Simulation summary

cubic BaSiF$_{6}$ (#225) / PBEsol (remark: without LO-TO splitting) / highest-frequency Γ mode without LO–TO splitting 688 cm-1
rhombohedral Al$_{2}$B$_{2}$P$_{3}$Sb (#160) / PBEsol (remark: without LO-TO splitting) / highest-frequency Γ mode without LO–TO splitting 743 cm-1